| Formula | Space group | Method | Net magnetic moment [μB/atom] |
|---|---|---|---|
| RuTiP | P-62m, hexagonal | DFT (r2SCAN) | 0.00 |
| ZnTl<sub>3</sub>F<sub>5</sub> | P1, triclinic | DFT (r2SCAN) | 0.00 |
| Pd2As3Se | P21 | DFT (r2SCAN) | 0.00 |
| Bi<sub>2</sub>Ge<sub>3</sub>O<sub>9</sub> | P6<sub>3</sub>/m, hexagonal | DFT (r2SCAN) | 0.00 |